compound; symmetry; case; expt.; theory; result
CsPbI3; P4/mbm; -1% biaxial strain in the (001) plane; -; DFT (PBE); "mh* (harmonic average over directions) 0.243 mₑ; strain energy 0.907 meV/atom; mean in-plane stress (negative in compression) -0.283 GPa"
HfZrSe4; -; two-dimensional crystal, biaxial strain ε∥ = +1%; -; HSE06@PBE; calculated energy band gap 1.32 eV
Fe2Co3Pt3; Pmmm; constrained to the Fe2Co3Au3 lattice; -; DFT (PBE); "DOS within ~0.2 eV of EF 0.950 states/eV per atom; electron spin polarization in an energy window around EF -58.47 %; maximum local spin moment 3.088 Bohr magnetons"
InGaS2; P-6m2; -; -; PBE+D4; mh* (harmonic average over directions) 0.295 mₑ
B1 ZnO; -; -; ZnO (wurtzite, P63mc): formation enthalpy -350.5 kJ/mol (298.15 K); DFT (PBE); enthalpy of formation -1.29 eV atom⁻¹
BaFe2TiO6; R3; -; -; DFT (PBE); calculated direct band gap 0.945 eV
SnGeSSe; -; two-dimensional crystal, uniaxial strain of +2% parallel to the shortest primitive vector; -; PW91; electron band mass 0.16 mₑ
W2SSe2Te; P3m1; 9% unlike-species pairs, P3m1 ordering; -; rev-vdW-DF2; atomic volume 21.0 Å³ per atom